r2SCAN+rVV10 gives the reaction O-W(NtBu)2(NMe2)* + OH → O-W(NtBu)2(OH)* + NMe2 (ligand's substitution by a radical; following O-H* + W(NtBu)2(NMe2)2 → O-W(NtBu)2(NMe2)* + HNMe2; the grafted W is bonded to one O of the surface) on α-cristobalite SiO2(101) with 4.9 single silanols per nm² (1.63 nm² cell) (remark: not checked against measurements; depends on whether the radical takes a hydrogen bond; the surface has already gained unpaired spins) a forward reaction barrier from the adsorbed state of 0.51 eV and an effective energy barrier including the desorption step (largest climb from any state to any later state) of 0.93 eV. r2SCAN+rVV10 predicts that the etch step (*Ge)SiH2(OH) + HF(g) → *GeH + SiH2F(OH)(g) (HF breaking the last Si-Ge back bond) on H-Ge(111) surface with each top Ge atom singly terminated (1.25 nm² cell) (remark: this method missed its lab check on barriers) has a ΔE‡ relative to the adsorbed reactants of 1.48 eV, an energy of the transition state with respect to the infinitely separated reactants of 1.06 eV and an E(TS) − E(adsorbed products) of 2.36 eV.